NiTi gate on a-HfSiO₄ / r2SCAN (remark: a learned potential made the glass) / work function of the separated electrode: 3.44 eV / work of separation with slabs frozen at the interface geometry: 2.29 J m⁻²
Cr₃Ti gate on a-ZrO₂ / r2SCAN (remark: a learned potential made the glass) / work function of the separated electrode: 3.70 eV / work of separation with slabs frozen at the interface geometry: 3.63 J m⁻²
Ru3Tc on amorphous ZrO2 / r2SCAN (remark: a learned potential made the glass) / work function of the separated electrode: 4.50 eV / work of separation with slabs frozen at the interface geometry: 2.28 J m⁻²
Zn₃Ti gate on a-Al₂O₃ / r2SCAN (remark: a learned potential made the glass) / work function of the separated electrode: 3.97 eV / work of separation with slabs frozen at the interface geometry: 1.16 J m⁻²
Pd₃Pt gate on a-Al₂O₃ / r2SCAN (remark: a learned potential made the glass) / work function of the separated electrode: 4.91 eV / work of separation with slabs frozen at the interface geometry: 1.04 J m⁻²
Al3Be on amorphous HfO2 / r2SCAN (remark: a learned potential made the glass) / work function of the separated electrode: 4.13 eV / work of separation with slabs frozen at the interface geometry: 2.25 J m⁻²
Ir₃Co gate on a-Al₂O₃ / r2SCAN (remark: a learned potential made the glass) / work function of the separated electrode: 5.03 eV / work of separation with slabs frozen at the interface geometry: 1.51 J m⁻²
Al₃Ir gate on a-Al₂O₃ / r2SCAN (remark: a learned potential made the glass) / work function of the separated electrode: 4.12 eV / work of separation with slabs frozen at the interface geometry: 1.71 J m⁻²
Sb gate on a-Al₂O₃ / r2SCAN (remark: a learned potential made the glass) / work function of the separated electrode: 4.32 eV / work of separation with slabs frozen at the interface geometry: 0.260 J m⁻²
Sr gate on a-HfO₂ / r2SCAN (remark: a learned potential made the glass) / work function of the separated electrode: 2.54 eV
PdV gate on a-Al₂O₃ / r2SCAN (remark: a learned potential made the glass) / work function of the separated electrode: 4.29 eV / work of separation with slabs frozen at the interface geometry: 1.40 J m⁻²
Ir₃Ga gate on a-HfO₂ / r2SCAN (remark: a learned potential made the glass) / work function of the separated electrode: 4.64 eV / work of separation with slabs frozen at the interface geometry: 1.68 J m⁻²